DFT results

Crystal; Symmetry; System; Functional; Remark; Result
F2O6P2Zr; -; two-dimensional (2D) nanosheet; TASK; -; ionization energy 8.39 eV
BiGeScTe4; -; bromine substituting for tellurium (next to 3 Bi) in a sheet, 1-in-16 replacement; r2SCAN; doubtful; work function 5.13 eV
Cu3Au-type InPt3; -; (3 1 1) face, 7.2 Å thick; SG4; -; density of states within about 0.2 eV of the Fermi level 0.852 states/eV per atom
LaSc2Ga4; Immm; (100) surface, 10.2 Å film; PET-MAD-S 1.6 (machine-learned potential); -; surface energy 1.38 J/m2
double perovskite La2O6PtZn; -; -; PBEsol; -; "hole mass (harmonic mean over directions) 1.773 m_e; shear modulus (Hill average) 49.38 GPa; Young's modulus (Hill average) 134.7 GPa; Poisson's ratio (Hill average) 0.364; longitudinal speed of sound in a polycrystal 5.222 km/s"
monoclinic Al2GaInP2Sb2; Cm, No. 8; (0 1 0) face, 4.1 Å thick; PBEsol; -; surface energy 0.44 J/m2
orthorhombic MoPt2Si3; Pmc21, No. 26; iridium substituting for platinum (10-fold site), 1-in-8 replacement; r2SCAN+SOC; -; substitution energy -0.07 eV
tetragonal AcBLi2S4; I-42m, No. 121; -; r2SCAN+D3(BJ)-ATM; -; energy of formation -1.62 eV/atom